Calculated properties

| compound | system | functional | remark | result |
|---|---|---|---|---|
| Mo(CO)₆ adsorbed on bare bixbyite-structured Y₂O₃(111) | coverage 0.52 per nm², intact | r2SCAN+rVV10 | - | shortest bond from adsorbate O to surface Y 2.38 Å; shortest bond from adsorbate C to surface O 1.35 Å; largest adsorption-induced change in Mo-C bond length 0.204 Å; largest adsorption-induced change in C-O bond length 0.110 Å |
| clean Ru(0001) vs. amorphous Ta₂O₅ with 4.7 OH/nm² | initial uptake of bis(ethylcyclopentadienyl)ruthenium after the inhibitor 3-hexyne (100 Pa; a layer with a one-molecule gap in each cell wherever it stays), precursor at 10 Pa | transition-state theory on optB88-vdW//r2SCAN+rVV10 (no better than guessing on published processes) | r2SCAN+rVV10 missed its lab check on sticking probabilities; first steps on ideal surfaces, not a film's selectivity; one patch of a glass that a learned potential made; the limits are for a further step that takes 1 s or no time; the slab has a lower form; this approach missed its lab check on selectivity; uptake on Ru(0001) is rough | log10 uptake-rate ratio, Ru(0001) over Ta₂O₅, at 150 °C (lower bound) -5.5; log10 uptake-rate ratio, Ru(0001) over Ta₂O₅, at 250 °C (lower bound) -5.5; upper limit of log10 of the uptake rate on Ru(0001) over that on Ta₂O₅ at 150 °C 1.4; upper limit of log10 of the uptake rate on Ru(0001) over that on Ta₂O₅ at 250 °C 0.3 |